First-principles data

Compound; Space group; Case; Functional; Remark; Result
2H-MoSe₂ (space group P63/mmc) with P replacing 1.56% of the Se atoms (5.0×10²⁰ cm⁻³); -; bulk layered material, ordered neutral dopants, lattice constants fixed at pristine r2SCAN+rVV10 values, SOC neglected; r2SCAN on r2SCAN+rVV10 geometries; "the same calculation in HSE06 missed its lab check; the sampled k-points may miss some valleys"; "m*h,opt of the undoped host at matched carrier density with jellium compensation 1.00 m0; ħω_p (unscreened, undoped host with jellium background, equal hole density) 0.834 eV"
clean (2×2)-reconstructed InAs(111)B surface; -; reaction H2S(g) → SH* + H* (dissociative adsorption) at two atoms of one trimer (bare As and bare As), A = 1.92 nm² per surface cell; r2SCAN+rVV10; other bonds change too; zero-point vibrational energy (ZPVE) correction to the reaction energy of the product relative to the separated reactants 0.04 eV
m-phase ZrO₂ (P21/c) with a titanium content of 6.25% of all cations; -; εxx = εyy = 0% referred to the polar phase's (001) plane, this phase's own lowest-energy orientation, one SQS realization, Zr₃₀Ti₂O₆₄; r2SCAN; not checked against measurements; ΔE relative to the polar Pca2_1 film -42.8 meV per formula unit
gaseous SeF5⁺; -; singlet, cation of: selenium pentafluoride; ωB97X-D3(BJ); -; "net Hirshfeld charge on the Se atom 0.99 e; least positive fluorine partial atomic charge (Hirshfeld) -0.03 e; highest Hirshfeld charge on any F atom 0.02 e"
amorphous InGaZnO_x (In/Ga/Zn molar ratio 3/1/2); -; "Ga atom (with a share of the trapped electrons; neighbours O at 1.86, 1.88 and 1.97 Å; nearest metal In at 2.59 Å; 2.98 Å from the defect) at an O vacancy holding one H (charge -1; as H on metal; the missing O was bonded to 2 In and 1 Ga; nearest metals In at 2.0 Å, In at 2.3 Å, Ga at 2.4 Å, Ga at 3.0 Å and Zn at 3.5 Å)"; r2SCAN; "such values missed their lab check; a learned potential made the glass; metals trap two of the electrons, and in HSE06 such forms are almost never as stable as charge +1; the sign means little, as η is near 1"; "⁷¹Ga quadrupole coupling constant (C_Q) 16.5 MHz; η (EFG) 0.98"
gas-phase MoOF₄···AlCl₃ adduct formed prior to ligand exchange to MoOClF₃ and AlCl₂F; -; singlet spin state; ωB97X-D3(BJ); -; "Mo–F distance (bond broken in the reaction) 1.97 angstrom; Mo-F MBO (bond broken on reaction) 0.49; Al–Cl distance (bond broken in the reaction) 2.10 angstrom; Al-Cl MBO (bond broken on reaction) 1.14; molybdenum–chlorine distance for the bond that the reaction forms 3.83 angstrom; Mayer bond order (MBO) of the Mo–Cl bond created during the reaction 0.05"
freestanding HfO₂ membrane with (001) faces and 6 cation layers, derived from the polar oIII polymorph (Pca2_1); -; polar axis: c, biaxial strain: +1.5%, adsorbates: none, face labels: by as-cut polarization; r2SCAN+rVV10; "not checked against measurements; the film left that phase as it relaxed, and what it became depends on the search"; "mean cation–O bond length for 2-coordinate O on the negatively polarized surface 2.04 angstrom; average Bader charge of 2-fold cation-coordinated oxygen at the negatively polarized surface -1.28 e; mean cation–O bond length for 3-coordinate O on the negatively polarized surface 2.04 angstrom; average Bader charge of 3-fold cation-coordinated oxygen at the negatively polarized surface -1.27 e; mean cation–O bond length for 4-coordinate O on the negatively polarized surface 2.25 angstrom; average Bader charge of 4-fold cation-coordinated oxygen at the negatively polarized surface -1.37 e"
AlCu₃; Pmmn, no. 59; Cu–vacancy pair on the Al sublattice, in the setting with a < b; r2SCAN; "not checked against measurements; its lowest form is Cu vacancy plus 2 × Cu on Al's site; a lower path may exist"; "pressure derivative of the migration enthalpy, ∂Hm/∂p, for hops along c 2.6 Å^3; harmonic TST attempt frequency (Vineyard) for hops along c 6.3 THz; absolute value of the imaginary vibrational frequency at the transition state for the jump along the c axis 2.7 THz"
oxygen vacancy near the interface between a HfO₂/SiO₂ stack and Si₀.₇₅Ge₀.₂₅(001) strained to the silicon lattice; -; 0.1 Å into the amorphous SiO2 from interface 1, the upper (001) face of Si0.75Ge0.25 against SiO2, at a site bonded to 2 Si; HSE06; "one site in one model; one charge is only metastable; this method missed its lab check"; "vertical trap level above EV of Si₀.₇₅Ge₀.₂₅, charge state -2 → -1 0.83 eV; lattice relaxation energy following the vertical -2 → -1 transition 0.37 eV; configuration coordinate displacement ΔQ for the -1/-2 transition 3.1 amu^½ Å"
amorphous In-Zn oxide (In:Zn = 1:5); -; "Zn atom (neighbours O at 1.97, 2.11, 2.21 and 2.41 Å; H at 1.62 Å; nearest metal Zn at 2.70 Å; 1.62 Å from the defect) at interstitial H (charge -1; as H on metal; nearest metals Zn at 1.6 Å, In at 2.1 Å, Zn at 2.6 Å, Zn at 3.2 Å and Zn at 3.2 Å)"; LAK ΔSCF on r2SCAN geometries; "not checked against measurements; a learned potential made the glass; usually not the lowest form at this charge; without the cell's charged background, about 0.2 eV higher per unit of positive charge"; core-electron binding energy shift ΔCEBE of Zn 2p from the Zn mean in the defect-free film 0.72 eV
Br/Cu(111) at a coverage of 4.6 atoms/nm²; -; recoil ejection of Br from the surface, 0.66 nm² slab at 0 K, Br launched at 3.613 eV along the outward normal from 0.01 Å below the top atom, 3 bonds to substrate Cu, single run; r2SCAN molecular dynamics; -; "pull-back force on Br at 17.54 fs 1.63 eV/Å; pull-back force on Br at 38.74 fs 1.64 eV/Å; pull-back force on Br at 64.41 fs 1.23 eV/Å; pull-back force on Br at 90.59 fs 0.83 eV/Å; pull-back force on Br at 126.33 fs 0.47 eV/Å"
the aqueous cleavage of the Si-O bond of Si(OSiH3)(OH)2-OSiH3 (a cluster model of SiO2) by two HF; -; 3 further explicit waters, etchant at 1 mol/L, its parts already together, associative path; PBE0-D3(BJ)/SMD//B3LYP-D4; "this method missed its lab check; in ωB97M-V/SMD it lies below a neighboring minimum, so is no barrier from that side"; ΔG(separated reactants → TS2) at 25 °C (H transfer) 43.5 kJ/mol
a shorted capacitor of tetragonal (P4mm) KNbO3 (001) between Rh(001) electrodes; -; 17 cation planes thick, ending in NbO2, fcc Rh strained to fit the film, abrupt single-domain model; LDA on r2SCAN+rVV10 geometries; "the same calculation in HSE06 missed its lab check; sensitive to the k-mesh; carriers spilled into the film in r2SCAN+rVV10, so barriers and fields reflect a pinned band edge, not the interface"; "n-type Schottky barrier with polarisation pointing away from the interface 0.06 eV; electron barrier Φe at the interface with positive bound polarization charge -0.51 eV; hole Schottky barrier height with polarization pointing away from the interface 1.46 eV; hole barrier height for polarization directed toward the interface 2.03 eV"
the reaction Mo((CH3)3CN)2(N(CH3)2)2* → Mo((CH3)3CN)2(CH3NCH2)(N(CH3)2)* + H* on Mo(110) precovered with 9.1 NH per nm²; -; 1.75 nm² cell; optB88-vdW//rev-vdW-DF2; "the same calculation in rev-vdW-DF2 missed its lab check on clean surfaces' barriers; the layer rearranges into a higher form than its reference, and a lower one may exist; it binds differently on the clean surface"; change in apparent activation energy relative to the clean surface, both measured from the gas phase 3.96 eV
the gas-phase ligand exchange Ru(Me-amd)2(CO)2 + BH3 → RuH(Me-amd)(CO)2 + BH2N(C(CH3)(NCH3))(CH3); -; Me-amd: N,N'-dimethylacetamidinate; PBE0-D3(BJ)//ωB97X-D3(BJ); not checked against measurements; ΔHTS (298 K, singlet, step 2 of 2, vs. separated reactants) -75.0 kJ/mol
NH-decorated oxygen vacancy close to the a-SiO₂/a-InGaZnO₄ interface in model 2; -; 1.3 Å from interface 2 on the amorphous InGaZnO₄ side; r2SCAN; "one site in one model; the passivant doesn't stay bonded at the defect; this method missed its lab check"; "d(O-H), q = +4 1.006 angstrom; harmonic O-H bond-stretching frequency, q = +4 2936 cm-1; harmonic O-D stretch wavenumber at charge state +4 2137 cm-1"
beta-Ga₂O₃; C2/m, no. 12; (C_{O}–Ca_{Ga}) defect complex, charge 0, at a 6-fold site of Ga and a 3-fold site of O, C1 symmetry, local vibrational mode: the only one, mainly a stretch of O-C; r2SCAN; -; "fractional contribution of the defect's carbon atom to the kinetic energy of the mode 0.64; fractional contribution to the kinetic energy of the mode from one oxygen atom located 1.43 Å from the defect carbon 0.34"
Pt(110) slab, initially bare, with Cl surface coverage of 9.2 atoms per square nanometre; -; reaction 1/2 Cl2(g) → Cl(surface), surface area of 0.87 nm² per cell; rev-vdW-DF2//r2SCAN+rVV10; "r2SCAN+rVV10 missed its lab check; its electronic state is in doubt; r2SCAN+rVV10's magnetism here may be an artefact"; "avg. reaction energy, zero to current coverage -1.57 eV; ΔEr averaged over the coverage interval starting at 6.9 nm⁻² and ending at this coverage -1.02 eV"
α-Al₂O₃; -; Irᵢ, total magnetization (μB): 0 for q = +1, 1 for q = 0; DD-r2SCAN; one charge is never the lowest (negative U); "configuration coordinate displacement ΔQ for the +1/0 transition 4.89 amu^½ Å; peak atomic displacement for the +1/0 charge-state pair 0.31 angstrom"
SnNi₂Sc₂; P4/mbm, no. 127; r2SCAN-relaxed structure; LAK; -; "(ρ₀λ)_a, constant mean free path 19.7 ×10⁻¹⁶ Ω m²; ρ₀λ product along c (constant mean free path approximation) 7.04 ×10⁻¹⁶ Ω m²; ρλ (constant λ, from direction-averaged σ) 12.3 ×10⁻¹⁶ Ω m²"
amorphous Si₃N₄ with NH₂ and NH surface densities of 4.3 and 4.3 nm⁻², respectively; -; "N atom (bonded to 2 H and C, and to Si of the surface; donating an H bond to N) of intact adsorbed BuNH2, adsorbate coverage of 0.86 per nm²"; r2SCAN ΔSCF on r2SCAN+rVV10 geometries; "not checked against measurements; one small patch, and a learned potential made the glass; the surface is metastable, as it has a lower form; a bond of the surface opens"; "core-level N 1s binding-energy shift (relative to N bonded to 2 H and C in gaseous BuNH2) 0.69 eV; initial-state part of the N 1s shift (relative to N bonded to 2 H and C in gaseous BuNH2) 2.48 eV; final-state (screening) part of the N 1s shift (relative to N bonded to 2 H and C in gaseous BuNH2) -1.79 eV"
a-InGaZnO₄ functionalized with OH at 6.9 groups/nm²; -; "F atom (in F5W; bonded to W; accepting an H bond from O; one of 4 alike) of the adsorbed product of the step O-H* + WF6 → O-WF5* + HF, adsorbate coverage of 0.86 per nm²"; r2SCAN ΔSCF on r2SCAN+rVV10 geometries; "its lab check passed, but had no case like this; one small patch, and a learned potential made the glass; the surface is metastable, as it has a lower form; the product may have lower forms"; F 1s binding energy (referenced to the vacuum level of the adsorbate-free surface, calibrated to one measured line) 689.96 eV
isolated Li⁰–Ag⁰ atom pair; -; collision: head-on, energy: CM frame, electronic state: lowest found; scalar-relativistic MP2; not checked against measurements; "minimum internuclear distance at a collision energy of 1 eV 1.571 angstrom; minimum internuclear distance at a collision energy of 3 eV 1.437 angstrom; minimum internuclear distance at a collision energy of 10 eV 1.209 angstrom; minimum internuclear distance at a collision energy of 30 eV 0.976 angstrom; minimum internuclear distance at a collision energy of 100 eV 0.720 angstrom; minimum internuclear distance at a collision energy of 300 eV 0.505 angstrom"
polar orthorhombic (Pca21) Hf₀.₅Zr₀.₅O₂; -; (101) film, +2% biaxial strain, Hf₁₆Zr₁₆O₆₄ SQS cell, single domain, axis 1 = long axis, axis 3 ∥ P (fluorite reference); PBEsol; not checked against measurements; "e33 -1.51 C/m²; e31 -2.28 C/m²; e32 -1.65 C/m²; e15 -0.32 C/m²; e24 0.79 C/m²"
orthorhombic HfO₂ (Pca21, No. 29) with 6.25% of its cations replaced by Sr, one (001) cation plane being filled before the adjacent one is started, and 3.12% of its O sites left vacant to balance the charge; -; at zero stress, Hf₃₀Sr₂O₆₂ supercell without domain walls, tensor axes: 1 long axis, 3 along P (P = 0 in fluorite); PBEsol; not checked against measurements; "e33 -1.20 C/m²; e31 -1.13 C/m²; e32 -1.99 C/m²; e15 -0.14 C/m²; e24 0.57 C/m²"
SiC; P63mc; 4H polytype, in tension along [10-10], other stresses relaxed; r2SCAN; -; "relative change in volume ΔV/V0 under 15% tensile strain 12.3 %; relative change in volume ΔV/V0 under 17.5% tensile strain 14.7 %; relative change in volume ΔV/V0 under 18.8% tensile strain 16.0 %; relative change in volume ΔV/V0 under 20% tensile strain 17.3 %"
wurtzite GaN with Y on 16.7% of the cation sites; -; (0001) film at -3% biaxial strain, one quasi-random Ga40Y8N48 cell; PBEsol; not checked against measurements; "low-frequency dielectric constant for E ⊥ c, clamped cell 10.78; clamped static relative permittivity along the c axis 12.36"
bare W(100) surface; -; one impact of a neutral 8 eV He atom, θ = 0° from the surface normal, impact parameter b = 0.46 Å (W, top layer) and 1.80 Å (W, depth 1.5 Å), T_slab = 0 K, depth = 0 at the topmost host atom, negative above; r2SCAN molecular dynamics; one trajectory, not a mean; "ΔE_pot(t = 0.7 fs) 0.02 eV; ΔE_pot(t = 4 fs) 0.09 eV; ΔE_pot(t = 7.3 fs) 0.24 eV; ΔE_pot(t = 10.7 fs) 1.43 eV; ΔE_pot(t = 13.7 fs) 7.15 eV; ΔE_pot(t = 16.4 fs) 2.78 eV"
coherent interface of C54 TiSi2(001) with Al-terminated α-Al2O3(0001); -; supercell of 1:1 surface unit cells, 0.1° in-plane rotation, 0.4% and -0.2% strain applied to Al₂O₃, indexed with a < b < c; r2SCAN+rVV10; "the same calculation in r2SCAN missed its lab check; an idealized interface; a lower structure may exist; the interface was relaxed in a higher electronic state"; "adhesion energy 1.54 J/m2; work of separation with each face keeping its interfacial atoms 1.94 J/m2"
gaseous CH2=CHCN; -; name: acrylonitrile; ωB97M-V without VV10//ωB97X-D3(BJ); -; "permanent electric dipole moment 4.04 D; mean static electronic polarizability ⟨α⟩ 6.29 Å^3"
unsupported 5-cation-layer ZrO₂ (-111) slab cleaved from the monoclinic P21/c phase; -; 1x2 slab supercell without adsorbates; one-shot HSE06 on r2SCAN+rVV10 orbitals and geometries; "not checked against measurements; the k-mesh can miss a band edge"; "two-surface average ionization energy (IE) 7.59 eV; E_vac − E_CBM averaged over both faces 2.48 eV; theoretical electronic band gap (counting any surface states) 5.11 eV"
Hf₀.₅Zr₀.₅O₂ in the monoclinic P21/c phase with cation-site fractions of 6.25% Al and 3.12% Si and a compensating O-site vacancy fraction of 1.56%; -; σ = 0, single SQS configuration, Zr₁₅Hf₁₄Al₂SiO₆₃; HSE06 on r2SCAN+rVV10 geometries; not checked against measurements; theoretical electronic band gap (counting any defect levels) 5.41 eV